DFT results

InP2S6 in No. 146
functional: r2SCAN+rVV10
remark: without LO-TO splitting
highest phonon wavenumber at q = 0 (without LO–TO splitting): 568 cm-1